Task: estimate the DD-RSH-CAM result for the Ta interstitial (Ta_i) in 2H-MoTe2 (remark: a lower state may be missing; not converged with the cell's size; spin-orbit coupling matters here, and is left out; less sure for a partly filled d or f shell; this method missed its lab check).
Answer: trap level E_t − E_v (+1/0) 0.28 eV, trap depth E_c − E_t (+1/0) 0.86 eV, trap level E_t − E_v (0/-1) 0.69 eV and trap depth E_c − E_t (0/-1) 0.45 eV

Task: estimate the DFT-r2SCAN result for the Mg–Zn complex (Mg_Zn–Zn_Ga) in Ga1 In1 O4 Zn1 (P2/m) (ordered cations, spin moment of 1 μB in the 0 charge state and 0 μB in the -1 charge state) (remark: this method missed its lab check).
Answer: trap level E_t − E_v (0/-1) 0.19 eV and trap depth E_c − E_t (0/-1) 1.60 eV

Task: estimate the DFT-HSE06 result for F on the O site (F_O) in C-type Sc2O3 (μ_tot(q = 0) = 1 μB, μ_tot(q = -1) = 0 μB).
Answer: trap level E_t − E_v (0/-1) 5.38 eV and trap depth E_c − E_t (0/-1) 0.32 eV

Q: What does r²SCAN+rVV10 with HSE06 band edges + a hydrogenic model with r²SCAN's band mass give for I on the Se site (I_Se) in rhombohedral Bi2Se3 (Wyckoff position 6c, coordinated by 3 Bi at an average distance of 2.85 Å) (remark: spin-orbit coupling matters here, and is left out; this method missed its lab check)?
A: The trap level E_t − E_v (+1/0) is 0.81 eV and the trap depth E_c − E_t (+1/0) is 0.00 eV.

Task: estimate the DFT-HSE06 result for Sb on Si's site next to interstitial Si in diamond cubic Si (Fd-3m) (net spin 0 μB at charge +3 and 1 μB at charge +2, in a metastable form at charge +2) (remark: the pair isn't bound at some charges).
Answer: trap level E_t − E_v (+3/+2) 0.29 eV and trap depth E_c − E_t (+3/+2) 0.84 eV

Q: What does DFT-r2SCAN give for F on the O site (F_O) in hexagonal La2O3 (6-fold La-coordinated O site, mean distance 2.73 Å, total magnetic moment 1 μB for q = 0 and 0 μB for q = -1, metastable configuration for q = -1) (remark: one charge would lose its carrier to a band; the host itself traps this carrier about as well; this method missed its lab check)?
A: The trap level E_t − E_v (0/-1) is 4.26 eV and the trap depth E_c − E_t (0/-1) is -0.04 eV.

Q: What does HISS give for the C–vacancy complex (C_Si–v_N) in β-Si3N4 (3-fold Si-coordinated N site, mean distance 1.73 Å, total magnetic moment 0 μB for q = +1 and 1 μB for q = 0) (remark: this method missed its lab check)?
A: The trap level E_t − E_v (+1/0) is 3.53 eV and the trap depth E_c − E_t (+1/0) is 3.09 eV.

Task: estimate the DFT-HSE06 result for the S–vacancy complex (S_As–v_Ga) in CuAu-I ordered In0.5Ga0.5As (P-4m2) (ordered alloy, ground-state structure in each charge state) (remark: not checked against measurements).
Answer: trap level E_t − E_v (-1/-2) 0.36 eV, ∂(ε(-1/-2) − E_VBM)/∂P -14 meV/GPa and pressure coefficient of the (-1/-2) transition level relative to the conduction band, as depth below the CBM 118 meV/GPa